Relaxed structures from a DFT study of SiC (P63mc); 6H polytype, in shear on (0001) along [2-1-10]

They can include metastable forms, forms that only their symmetry keeps from distorting, and reference structures, such as a clean host or a free molecule. Many lattices were held, and may come from another functional.

The crystal (SiC), relaxed in r2SCAN with its shear strain held at 32.37% and its other strains free:
{"group": "Cc", "cell": {"a": 2.957, "b": 5.414, "c": 15.249, "beta": 93.86}, "sites": [["C", "4a", 0.0919, 0.1499, 0.7895], ["C", "4a", 0.258, 0.0698, 0.1233], ["C", "4a", 0.4407, 0.1293, 0.4563], ["Si", "4a", 0.1521, 0.1678, 0.3354], ["Si", "4a", 0.3098, 0.3883, 0.1687], ["Si", "4a", 0.4975, 0.4477, 0.5017]]}

The crystal (SiC), relaxed in PBEsol with its shear strain held at 29.75% and its other strains free:
{"group": "Cc", "cell": {"a": 2.965, "b": 5.406, "c": 15.253, "beta": 95.4}, "sites": [["C", "4a", 0.0856, 0.1499, 0.7896], ["C", "4a", 0.2584, 0.0651, 0.1234], ["C", "4a", 0.45, 0.1294, 0.456], ["Si", "4a", 0.0039, 0.0499, 0.0015], ["Si", "4a", 0.1446, 0.1693, 0.3356], ["Si", "4a", 0.3075, 0.386, 0.1687]]}

The crystal (SiC), relaxed in RPBE with its shear strain held at 32.37% and its other strains free:
{"group": "Cc", "cell": {"a": 2.983, "b": 5.462, "c": 15.378, "beta": 93.83}, "sites": [["C", "4a", 0.0909, 0.149, 0.7895], ["C", "4a", 0.2595, 0.0704, 0.1233], ["C", "4a", 0.4448, 0.1288, 0.4562], ["Si", "4a", 0.1481, 0.169, 0.3355], ["Si", "4a", 0.308, 0.3894, 0.1689], ["Si", "4a", 0.4987, 0.4475, 0.5017]]}

The crystal (SiC), relaxed in RPBE with its shear strain held at 30.63% and its other strains free:
{"group": "Cc", "cell": {"a": 2.993, "b": 5.459, "c": 15.41, "beta": 94.89}, "sites": [["C", "4a", 0.0912, 0.1509, 0.7897], ["C", "4a", 0.2593, 0.0652, 0.1234], ["C", "4a", 0.4399, 0.1319, 0.4564], ["Si", "4a", 0.1512, 0.1681, 0.3352], ["Si", "4a", 0.3113, 0.385, 0.1686], ["Si", "4a", 0.4971, 0.4515, 0.5016]]}

The crystal (SiC), relaxed in RPBE with its shear strain held at 29.75% and its other strains free:
{"group": "Cc", "cell": {"a": 2.998, "b": 5.457, "c": 15.426, "beta": 95.42}, "sites": [["C", "4a", 0.0921, 0.1518, 0.7898], ["C", "4a", 0.259, 0.0625, 0.1235], ["C", "4a", 0.437, 0.1336, 0.4566], ["Si", "4a", 0.1533, 0.1678, 0.3351], ["Si", "4a", 0.3128, 0.3826, 0.1685], ["Si", "4a", 0.4958, 0.4538, 0.5016]]}
